r²SCAN (CP2K, on a learned potential's structure) predicts that the (10$\bar{1}$1) ruthenium grain boundary containing a substitutional sulfur impurity at its spacious site has an area-specific resistance of 0.6311 fΩ m².
the mean of r²SCAN and BEEF-vdW gives chemisorbed oxygen on Tc/V(110) capped with one monolayer of V an O adatom adsorption energy (1/4 ML) of -5.28 eV, an adsorption energy of oxygen on increasing the coverage from 1/4 to 1/2 ML of -4.52 eV, a differential E$_{ad}$ of O (θ from 1/2 to 1 ML) of -3.61 eV, a Δφ(θ = 1/4 ML) of -0.04 eV, a perpendicular O–substrate stretch at θ = 1/4 ML of 497 cm^-1 and an energy change ΔE for reversing the order of the top two layers beneath an oxygen adlayer of 0.87 eV atom⁻¹.
PET-MAD (a learned potential) gives a Σ11(332) grain boundary in Cu, second form, with C in hole 1 and C for its roomy atom and S for its tight atom an E$_{seg}$ per defect of -0.854 eV, a grain boundary energy of -0.509 J/m2 and an excess volume of 1.20 Å.
PET-MAD (a learned potential) gives the B jump along the O-Si⁴⁺-O unit at site 4, with Si-O-Si bond angles of 125° and 131°, in model B of the SiO$_2$/Si(001) interface an E$_{form}$ vs. the atom in crystalline Si of 0.867 eV and an energy after the jump minus energy before of 2.29 eV.
r²SCAN (CP2K, on a learned potential's structure) gives the Ru (21$\bar{3}$0) grain boundary (structure 2) an area-specific resistance of 1.036 fΩ m².
HSE06 (VASP, on relaxed structures, test path: True) gives O hopping along O-Si⁴⁺-O in amorphous SiO2, model B (around 30: Si-O-Si 128° and 138°) at +8.0% strain an energy after the jump minus energy before of -2.90 eV and a diffusion barrier of 1.34 eV.
PET-MAD (a learned potential) predicts that Pd hopping along Ge(for Si⁰)-Si³⁺-CH2(for O) at a Si(111)/SiO2 interface, model A (entry 45: Si-Si 2.36 Å, Si-O-Si 141°) has an energy after the jump minus energy before of 1.07 eV and a diffusion barrier of 1.08 eV.
PET-MAD (a learned potential) gives C hopping along Si⁰-Ge(for Si³⁺)-NH(for O) at a Si(001)/SiO2 interface, model A (entry 1: Si-Si 2.39 Å, Si-O-Si 118°) an energy after the jump minus energy before of 0.833 eV and a diffusion barrier of 1.71 eV.
PET-MAD (a learned potential, unrelaxed) gives Se_Si at the a-Ti$_{0.50}$Si$_{0.50}$/Si interface (wide sample 6, layer 1, site 5, nearest neighbors: 1 Ti, 4 Si) an energy of segregation from the bulk of -0.652 eV.
PET-MAD (a learned potential) predicts that B hopping along Si³⁺-N(for O)-Si⁴⁺ at a Si(001)/SiO2 interface, model A (across 28: Si-O-Si 167°) at +5.0% strain has an energy after the jump minus energy before of -0.262 eV and a diffusion barrier of 0.742 eV.
r²SCAN (VASP, relaxed) gives the boron impurity occupying silicon site 4 in plane 5, surrounded by 4 Si, at an amorphous Ti$_{0.33}$Si$_{0.67}$ contact on silicon (sample 4) an energy of segregation from the bulk of 0.0478 eV, an n-SBH change of 1.05 eV and a ΔV on dopant incorporation of -9.28 Å^3.
HSE06 gives a single carbon atom migrating along the O–Si⁴⁺–O linkage around site 8 (Si–O–Si angles 129° and 153°) at the model A Si(110)–SiO$_2$ interface subjected to +4.6% strain an energy after the jump minus energy before of -0.613 eV and a diffusion barrier of 1.91 eV.
a tunnelling model on r²SCAN (VASP, relaxed) predicts that arsenic replacing silicon at site 7, surrounded by 4 Ti, 2 Ge and 2 Si, in an amorphous Ti$_{0.33}$(Si,Ge)0.67 film contacting Si$_{0.5}$Ge$_{0.5}$ (sample 4) has a log₁₀[ρ$_c$/(Ω cm²)] of -9.17.
a tunnelling model on r²SCAN (VASP, relaxed, force limit: 0.01) gives As substituting for Si in atomic layer 2 of the interface between amorphous Ti$_{0.50}$Si$_{0.50}$ and Si (site 4, coordinated by 3 Ti and 3 Si, sample 17) a log₁₀[ρ$_c$/(Ω cm²)] of -9.30.
a tunnelling model on r²SCAN (VASP, relaxed) predicts that the P_Si point defect in layer 1 of Si$_{0.5}$Ge$_{0.5}$/a-Ti$_{0.50}$(Si,Ge)0.50 interface sample 4 (site 1, coordination environment: 2 Ti, 1 Ge, 3 Si) has a log₁₀[ρ$_c$/(Ω cm²)] of -9.09.
PET-MAD (a learned potential) gives N hopping along Si⁰-Si²⁺-O at a Si(001)/SiO2 interface, model B (entry 30: Si-Si 2.37 Å, Si-O-Si 143°) at -2.0% strain an energy after the jump minus energy before of 4.20 eV and a diffusion barrier of 4.74 eV.
PET-MAD (a learned potential) predicts that phosphorus diffusion via the O–Si⁴⁺–O path around site 12 (∠Si–O–Si = 136° and 130°) in Si(110)/SiO$_2$ interface model C has an E$_{form}$ vs. the atom in crystalline Si of 5.45 eV and an energy after the jump minus energy before of -1.43 eV.
MP2 (Psi4) gives SiF2 leaving F(H3C)(H3SiO)Si-SiF3 an activation energy of 1.955 eV and an E$_{rxn}$ of 1.131 eV.
PET-MAD (a learned potential) predicts that Si hopping along Si⁰-Si²⁺-O at a Si(111)/SiO2 interface, model A (entry 74: Si-Si 2.41 Å, Si-O-Si 150°) at +5.0% strain has an E$_{form}$ vs. the atom in crystalline Si of 2.19 eV and a diffusion barrier of 1.22 eV.
PET-MAD (a learned potential) gives As migration along Se–O–Si⁴⁺ (Se on a Si³⁺ site) at the Si(110)/SiO$_2$ interface (model A, across bridge 6, Si–O–Si angle 131°) an energy after the jump minus energy before of -1.02 eV and a diffusion barrier of 0 eV.
r2SCAN gives In_Ge at film site 11 of the a-Ti$_{0.50}$(Si,Ge)0.50/Si$_{0.5}$Ge$_{0.5}$ contact (wide sample 4, neighbors: 4 Ti, 2 Ge, 1 Si) a ΔV on dopant incorporation of 6.16 Å^3, an energy remaining after the dopant is removed of 0.00099 eV and a magnitude of the irreversible volume change left after dopant removal of 0.21 Å^3.
r2SCAN gives the Σ17(410) Cu GB with O_i (site 1) + O_i (site 2) an E$_{seg}$ per defect of -1.26 eV, a grain boundary energy of -0.55 J/m2 and an excess volume of 0.888 Å.
PET-MAD (a learned potential) gives a Σ3(112) Cu grain boundary co-doped with O and C at interstitial positions 1 and 2 respectively an E$_{seg}$ per defect of -0.448 eV, a grain boundary energy of -0.262 J/m2 and an excess volume of 0.682 Å.
PET-MAD (a learned potential, unrelaxed) gives Ga for Si in plane 1 (site 1, with 2 Ge and 2 Si as neighbours) at a contact of amorphous Ti0.50(Si,Ge)0.50 on Si0.5Ge0.5, sample 13 an energy of segregation from the bulk of 0.113 eV.
PET-MAD (a learned potential) gives O/Rh/Rh/Ru(0001) an O adatom adsorption energy (1/4 ML) of -3.02 eV, an adsorption energy of oxygen on increasing the coverage from 1/4 to 1/2 ML of -2.51 eV, a differential E$_{ad}$ of O (θ from 1/2 to 1 ML) of -1.44 eV and a perpendicular O–substrate stretch at θ = 1/4 ML of 505 cm^-1.
HSE06 (CP2K, on relaxed structures) predicts that a single lead atom migrating along the O–Si⁴⁺–O linkage around site 8 (Si–O–Si angles 129° and 153°) at the model A Si(110)–SiO$_2$ interface subjected to +4.0% strain has an E$_{form}$ vs. the atom in crystalline Si of 1.89 eV and an energy after the jump minus energy before of -0.703 eV.
PET-MAD (a learned potential) gives O$_{ads}$ on Cu(111) covered with one monolayer of Ni (strain = +1.4%) an O adatom adsorption energy (1/4 ML) of -3.98 eV, an adsorption energy of oxygen on increasing the coverage from 1/4 to 1/2 ML of -3.06 eV, a differential E$_{ad}$ of O (θ from 1/2 to 1 ML) of -1.43 eV and a perpendicular O–substrate stretch at θ = 1/4 ML of 495 cm^-1.
HSE06 (VASP, unrelaxed) predicts that In_Si at the a-Ti$_{0.50}$Si$_{0.50}$/Si interface (wide sample 10, layer 1, site 1, nearest neighbors: 1 Ti, 4 Si) has an energy of segregation from the bulk of -0.852 eV and an n-SBH change of 0.0946 eV.
PET-MAD (a learned potential) gives Se migration in charge state +1 along the Si⁰–Si²⁺–O path at the Si(001)/SiO$_2$ interface (model A, entry 15, Si–Si bond length 2.34 Å, Si–O–Si bond angle 138°) an energy after the jump minus energy before of 1.72 eV and a diffusion barrier of 2.04 eV.
a tunnelling model on r²SCAN (VASP, relaxed) gives wide sample 5 of the contact of amorphous Ti$_{0.50}$Si$_{0.50}$ on silicon with Si replaced by C at plane 4, site 1 (4 Si neighbours) a log₁₀[ρ$_c$/(Ω cm²)] of -9.13.
r²SCAN (VASP, on a learned potential's structure) predicts that the Al diffusion step along O-Si⁴⁺-O in a-SiO$_2$ (model A, site 79, θ(Si-O-Si) = 137°, 138°) has an energy after the jump minus energy before of 0.157 eV and a diffusion barrier of 1.38 eV.
PET-MAD (a learned potential) predicts that O hopping along Ge(for Si⁴⁺)-CH2(for O)-Si⁴⁺ in amorphous SiO2 with an oxygen vacancy (across 39: Si-O-Si 148°) has an energy after the jump minus energy before of -0.800 eV and a diffusion barrier of 1.22 eV.